B on Si's site with added H near the interface of SiO2 on Si(001) (7.8 Å into the Si from interface 1) was studied in HSE06 hybrid DFT (remark: one site in one model; the passivant doesn't stay bonded at the defect), where its net spin moment (charge state -2) equals 0.00 μB.
Within r2SCAN-D4/SMD//B3LYP-D4, the reaction of the OH⁻ anion with WO₂(OH)–OWO₂OH (model compound for WO₃) that cleaves the W–O linkage in water (microsolvated by 4 additional H2O, c(etchant) = 1 mol/L, bond hydrolysis) (remark: this method missed its lab check; includes the metal's uptake of water; the metal may hold too few waters; forms with a further bridge, which can be much lower, were left out) is found to have a Gibbs energy of the transition state relative to the separated reactants (W-O breaks, 25 °C) of -88.7 kJ/mol.
a free-standing GeO₂(110) thin film (rutile, P42/mnm, 4 cation layers) ((2×1) cell, 2 HF(ads)/36 Å² on each side) was studied in PBEsol on r2SCAN+rVV10 geometries (remark: not checked against measurements; sensitive to the arrangement of H), where its magnitude of the difference between its faces' vacuum levels equals 0.00 eV.
A Zn atom (bonded to 3 O; to 4 O without the defect; 2.72 Å from the defect) at an O vacancy holding two H (charge 0; as two H on metals; the missing O was bonded to 2 Ga and 1 Zn; nearest metals Ga at 1.7 Å, Zn at 2.6 Å, Ga at 2.6 Å, Ga at 3.1 Å and Ga at 3.1 Å) in amorphous InGaZnO_x (In/Ga/Zn molar ratio 1/2/1) was studied in r2SCAN meta-GGA (remark: not checked against measurements; a learned potential made the glass; includes a lasting rearrangement of the glass; with the core hole its sign may differ), where its initial-state Zn 1s binding-energy shift (relative to its element's mean in the defect-free film) equals 0.43 eV and its initial-state Zn 1s binding-energy shift (relative to the same atom without the defect) equals 0.33 eV.
A Ga–Ge defect pair (Ga_Al–Ge_Al) in sapphire (alumina) (charge 0, spin 1/2, about C3 symmetry, nucleus: O with 4 Al at 1.84 to 1.99 Å, 4.19 Å from the atom with the most spin, mean of 3 alike) was studied in HSE06 hybrid DFT (remark: this charge is never the stable one), where its isotropic ¹⁷O hyperfine coupling a equals -5.73 MHz, its axial ¹⁷O hyperfine coupling b (A∥ = a + 2b) equals -0.81 MHz, its quadrupole coupling eQVzz/h of ¹⁷O equals 2.21 MHz, its field-gradient asymmetry η equals 0.75, its net spin on the atom (in its Voronoi cell) equals 0.005 electrons and its net s spin on the atom (in its PAW sphere) equals 0.001 electrons.
The band of the O-H stretch of hydrogen-bonded OH bonded to Ga and In (the lower in wavenumber of 2 such; one mode per cell) at the reacting site after the step O-H* + O-WF5* → (O)2WF4* + HF (earlier: WF6 binds at O-H and loses F as HF) on amorphous InGaZnO₄ surface carrying 6.9 × 10¹⁴ OH/cm² (cell area 1.2 nm²) was studied in r2SCAN+rVV10 (remark: such values missed their lab check in r2SCAN+rVV10; one small patch, and a learned potential made the glass; the product may have lower forms), where its harmonic wavenumber equals 3180 cm-1 and its harmonic wavenumber with D in place of H equals 2323 cm-1.
Re single atom + V_S(top) in free-standing GaS monolayer (landing site for approach from below) was studied in r2SCAN+rVV10, where its Bader charge of Re equals 0.60 e, its Hirshfeld moment of Re equals 5.13 μB, its net spin moment equals 5 μB and its shortest Re-S distance equals 2.66 Å.
Within r2SCAN meta-GGA, the S-decorated •Si≡Si_3 center in the near-interface region of a HfO₂/Si(001) stack (0.6 Å into the silicon from its upper (001) interface with HfO₂ (interface 1)) (remark: one site in one model; a nearby site is lower; a lower state of another sort isn't counted; the site was built around H, so may be tight; a lower structure may be missing; the passivant also bonds to other atoms; includes a wider rearrangement of the stack; not checked against measurements) is found to have a binding energy (positive if bound) relative to a free S atom (charge +1 before and after) of 3.67 eV.
The band of the rock of NH2 bonded to two Si (one mode per cell) at the reacting site before the step N-MoF5* + N2H4 → N-MoF4(NHNH2)* + HF (earlier: MoF6 binds at N-H and loses F as HF; one surface proton had also moved) on β-Si3N4(0001) with 6.0 NH2 and 6.0 NH per nm² (1.5 nm² cell) was studied in r2SCAN+rVV10, where its share of the named motion in the band equals 76 %.
A S–Sc defect pair (S_O–Sc_Hf) in monoclinic hafnium oxide (charge 0, spin 1/2, on the O site with 3 Hf at a mean 2.08 Å, about C1 symmetry, nucleus: S with 2 O at 2.35 to 2.62 Å, 1 Sc at 2.41 Å and 3 Hf at 2.44 to 2.85 Å, part of the defect and with the most spin) was studied in HSE06 hybrid DFT (remark: this charge is never the stable one), where its quadrupole coupling eQVzz/h of ³³S equals -33.4 MHz, its field-gradient asymmetry η equals 0.20, its net spin on the atom (in its Voronoi cell) equals 0.542 electrons, its net s spin on the atom (in its PAW sphere) equals 0.015 electrons, its net p spin on the atom (in its PAW sphere) equals 0.356 electrons and its net d spin on the atom (in its PAW sphere) equals 0.005 electrons.
Within optB88-vdW//rev-vdW-DF2, the elementary step TiO(CH₃CH(CH₃)O)* → TiO* + CH₃CH(CH₃)O* over the N/Ti-terminated TiN(100) slab (remark: this method puts whole depositions too far uphill) is found to have a reaction energy (each species adsorbed separately) of 1.43 eV.
Within PBEsol on r2SCAN geometries, a Ge atom occupying a Zr lattice site (Ge_Zr) in ZrC (zirconium carbide) (space group Fm-3m, #225) (Δμi ≤ 0 and vacancy E_f ≥ 0 as the only bounds on the rich limits, no limits from other compounds) (remark: not checked against measurements) is found to have a solution energy (Zr-rich, Ge from bulk Ge) of 5.60 eV and a solution energy (C-rich, Ge from bulk Ge) of 4.63 eV.
The reaction Al(CH3)3(g) → Al(CH3)2* + CH3* (dissociative adsorption) at two atoms of one trimer (bare As and bare As) on clean InAs(111)B-2×2 (1.92 nm² cell) was studied in ωB97M-V//r2SCAN+rVV10 (remark: r2SCAN+rVV10 missed its lab check on barriers), where its activation barrier (from the adsorbed state) equals 1.45 eV, its transition-state energy (relative to the separated reactants) equals 0.71 eV and its overall barrier (largest rise from any state to a later one) equals 1.45 eV.
Within r2SCAN+rVV10 with HSE06 band edges, Ta on Sb's site in BiSbTe3 (space group P2/m) (an ordered alloy) (remark: a further charge may be stable; this method missed its lab check) is found to have a highest stable charge of 2 e and a lowest stable charge of 0.00 e.
A surface Mo atom (bonded to H and 10 Mo, and to Si of the adsorbate; level with the adsorbate-free surface's top heavy atom; one of 2 alike) beside reacted SiH3 (split into SiH (on Mo) and 2 × H (on Mo)) on bare (110)-oriented molybdenum surface (0.89 nm⁻² coverage) was studied in r2SCAN+rVV10 (remark: other products may be lower), where its bond length Mo-H equals 1.99 Å, its shortest bond length Mo-Mo equals 2.68 Å, its longest bond length Mo-Mo equals 3.28 Å and its bond length Mo-Si (to the adsorbate) equals 2.46 Å.
oxygen interstitial close to the amorphous HfO₂/amorphous In₃GaZn₂O₈ interface (5.4 Å from interface 2 in a-In₃GaZn₂O₈, bonded to 2 O for q = +2 and to 2 In + 1 Zn for q = -2) was studied in HISS (remark: one site in one model; its depth differs with its charge; the same calculation in HSE06 missed its lab check), where its effective correlation energy U (charge +1) equals -0.29 eV.